{"compound": "splitting of adsorbed WF6 into adsorbed WF5 and one F adatom on the Si-terminated (112) face of tetragonal WSi2 precovered with fluorine at an areal density of 14.5 atoms/nm²", "system": "1.24 nm² cell", "method": "rev-vdW-DF2", "remark": "this method missed its lab check on clean surfaces' barriers; the barrier may be too high, as the path starts above the reactants' lowest state; the surface itself rearranges; counts from the reactant's rearranged layer; the top may be too high, as its layer is in a higher form than the reactant's; may include a further rebuilding of the surface; no saddle, and the path may rise further", "top of the proposed energy profile, with the gas-phase reactant as the zero of energy [eV]": 0.95}
{"compound": "the reaction AlCl3* → AlCl2* + Cl* on Al/Co-terminated CoAl(110) precovered with 17.6 Co per nm²", "system": "0.91 nm² cell", "method": "r2SCAN+rVV10//rev-vdW-DF2", "remark": "the same calculation in rev-vdW-DF2 missed its lab check on clean surfaces' barriers; the energy of spin polarization is rev-vdW-DF2's; no saddle was found on the path; the slab's lower magnetic state isn't used; further bonds break past the saddle", "top of the proposed energy profile, with the gas-phase reactant as the zero of energy [eV]": -2.60}
{"compound": "cleavage of MoF5* into MoF4* + F* on a tetragonal MoSi2(112) slab terminated by Si and pre-covered by 3.2 N(CH3)2 per nm²", "system": "1.24 nm² cell", "method": "optB88-vdW//rev-vdW-DF2", "remark": "the same calculation in rev-vdW-DF2 missed its lab check on clean surfaces' barriers; no saddle, as the path falls straight to the products; further bonds break past the saddle", "top of the proposed energy profile, with the gas-phase reactant as the zero of energy [eV]": -2.72}
{"compound": "surface reaction O3* → O2* + O* over Ir(111) in the presence of 1.9 adsorbed acac groups per nm²", "system": "1.61 nm² cell, acac: acetylacetonate", "method": "rev-vdW-DF2", "remark": "this method missed its lab check on clean surfaces' barriers; no saddle was found on the path", "top of the proposed energy profile, with the gas-phase reactant as the zero of energy [eV]": -2.86}
{"compound": "TiSi2(111) surface reaction SiCl4* → SiCl3* + Cl* (C54 structure, Si-terminated slab, 17.6 at./nm² of preadsorbed Ti)", "system": "1.36 nm² cell", "method": "rev-vdW-DF2", "remark": "this method missed its lab check on clean surfaces' barriers; no saddle, as the path falls straight to the products; a reactant or product has no intact minimum; further bonds break past the saddle", "top of the proposed energy profile, with the gas-phase reactant as the zero of energy [eV]": -0.58}
{"compound": "reaction Ru(PhEt)(chd)* → Ru(PhEt)* + chd* on Ru(10-15) precovered with 11.8 H per nm²", "system": "1.69 nm² cell, PhEt: ethylbenzene, chd: 1,3-cyclohexadiene", "method": "RPBE//rev-vdW-DF2", "remark": "the barrier may be far too high, as the top wasn't joined to the reactant; any barrier to entering the layer is left out; no saddle, as the path falls straight to the products", "top of the proposed energy profile, with the gas-phase reactant as the zero of energy [eV]": 0.31}